First-principles data

formula & symmetry & case & functional & remark & formation energy [eV per atom] \\
\hline
Al3P2Sb & P3m1 & - & MACE-MPA-0 (machine-learned potential) & - & -0.42 \\
CaAl2ZrO6 & I-42m & - & MACE-MPA-0+D3(BJ) (machine-learned potential) & - & -3.28 \\
orthorhombic S3 W1 & Imma & - & DFT-PBE & - & -0.38 \\
rhombohedral Bi5 Sb3 & R3m & - & r2SCAN+rVV10 & - & 0.00 \\
NbSTe & P-3m1 & P3m1 order with 25% unlike pairs & PBE+D3(BJ) & - & -0.80 \\
rhombohedral C1 Ge1 Pb1 Sn1 & R3m & - & DFT-r2SCAN & doubtful: it includes the strain energy of another functional's geometry & 0.78 \\
tetragonal Ca1 Pd2 Si2 & I4/mmm & - & DFT-PBEsol & - & -0.84 \\
tetragonal Lu1 Pd2 Si2 & I4/mmm & - & DFT-r2SCAN & - & -0.92 \\